{"compound": "MnCuAl2", "space_group": "P4/mmm, #123", "method": "DFT (r2SCAN)", "volume [A^3/atom]": 13.3}
{"compound": "Lu2MgSe4", "space_group": "I-4m2, #119", "method": "r2SCAN+rVV10", "mass per unit volume [g cm⁻³]": 6.73, "cohesive energy Ec [eV per atom]": 4.94}
{"compound": "PtHg4", "space_group": "Im-3m, #229", "method": "DFT (r2SCAN)", "mass per unit volume [g cm⁻³]": 13.36, "decomposition energy (negative if stable) [meV atom⁻¹]": -85, "cohesive energy Ec [eV per atom]": 1.66, "D(EF) [per eV per atom]": 0.21}
{"compound": "CsAlMo2O8", "space_group": "P-3m1", "method": "hybrid DFT (HSE06)", "calculated band gap [eV]": 5.59}
{"compound": "LiGaSnF6", "space_group": "R3, #146", "method": "DFT (r2SCAN)", "calculated minimum direct band gap [eV]": 5.08}
{"compound": "GdPtAs", "space_group": "P63/mmc, #194", "method": "DFT (r2SCAN)", "mass per unit volume [g cm⁻³]": 11.47, "decomposition energy (negative if stable) [meV atom⁻¹]": -53, "cohesive energy Ec [eV per atom]": 5.55, "D(EF) [per eV per atom]": 0.19}
{"compound": "Cs2LuRe(CN)6", "space_group": "Fm-3m, #225", "method": "DFT (r2SCAN)", "volume [A^3/atom]": 20.5}
{"compound": "Th3NbSn3Sb2", "space_group": "P63/mcm, #193", "method": "DFT (r2SCAN)", "volume [A^3/atom]": 26.8}
{"compound": "NaTl3", "space_group": "Pm-3m, #221", "method": "DFT (r2SCAN)", "volume [A^3/atom]": 28.0}
{"compound": "MnPt2Cu", "space_group": "P4/mmm, #123", "method": "DFT (r2SCAN)", "E_form [eV per atom]": -0.47}
{"compound": "CoSeS", "space_group": "Pmn21, #31", "system": "double counting: fixed, kelvin: 600", "method": "PBEsol+DMFT at 600 K with a fixed double counting, paramagnetic", "DMFT-calculated electronic gap of the paramagnet [eV]": 0.0, "mass enhancement m*/m from DFT+DMFT": 2.5, "linear specific-heat coefficient γ (DMFT, per f.u.) [mJ/(mol K²)]": 18.8, "largest screened local moment along one axis from paramagnetic DMFT [μB]": 0.7, "largest unscreened (instantaneous) local moment along one axis within DMFT [μB]": 1.51}
{"compound": "K2OsO2Br4", "space_group": "I4/mmm, #139", "method": "DFT (PBE)", "volume [A^3/atom]": 29.4}
{"compound": "HfTaReOs", "space_group": "Pnma, #62", "method": "DFT (PBE)", "net magnetization [μB/atom]": 0.00}
{"compound": "Li2CoO3", "space_group": "C2/m, #12", "method": "DFT (r2SCAN)", "largest atomic magnetic moment [μB]": 0.77, "volume magnetization μ0M [T]": 0.00, "energy of the lowest non-ferromagnetic order relative to the ferromagnetic state [meV per magnetic atom]": -6}
{"compound": "Ti3PbBi2", "space_group": "P-6m2, #187", "method": "DFT (r2SCAN)", "E_form [eV per atom]": -0.21}
{"compound": "tetragonal TlInTe2", "space_group": "I4/mcm", "method": "r2SCAN+rVV10", "net magnetization [μB/atom]": 0.00}